Computed values

| compound | symmetry | system | theory | remark | result |
|---|---|---|---|---|---|
| non-crystalline InGaZnO₄ | - | nearest metal to an H on metal at interstitial H (charge -1) | LAK ΔSCF on r2SCAN geometries | not checked against measurements; a learned potential made the glass; without the cell's charged background, about 0.2 eV higher per unit of positive charge; some sites include a lasting rearrangement of the glass; most sites probably have a lower form | lowest Zn 2p binding energy shift among 30 Zn sites with respect to the Zn average in the defect-free film -0.54 eV; highest Zn 2p core-level shift among 30 Zn sites, relative to the mean Zn 2p binding energy of the defect-free film 0.50 eV; mean Zn 2p binding-energy shift of the 18 sites coordinated by 3 O and 1 H, referenced to the mean for Zn in the defect-free film 0.00 eV; mean Zn 2p binding-energy shift of the 12 sites coordinated by 4 O and 1 H, referenced to the mean for Zn in the defect-free film -0.16 eV |
| alpha-quartz SiO2 | P3221 | C on Si's site next to interstitial Cu, charge +2, C1 symmetry, local vibrational mode: the highest of 2 | r2SCAN | - | fraction of the mode's kinetic energy localized on the defect's C atom 0.67; mode kinetic energy fraction on O at 1.27 Å from the defect's C 0.23; mode kinetic energy fraction on O at 1.28 Å from the defect's C 0.06; angle of the mode eigenvector to the crystallographic c axis at the defect's carbon atom 37 degrees |